Simulation summary

Compound	Symmetry	Functional	Result
Ta3C2P	P63/mmc	r2SCAN	DOS within ~0.4 eV of E<sub>F</sub> 0.344 states/eV per atom
LaAu2Si2	Fmmm	r2SCAN	DOS within ~0.4 eV of E<sub>F</sub> 0.258 states/eV per atom; highest zone-center phonon frequency of the computed cell 413.3 cm-1